Computed values

At the r2SCAN level, Sb2AlNAs2 in I-4m2, no. 119 shows a calculated band gap of 0.00 eV.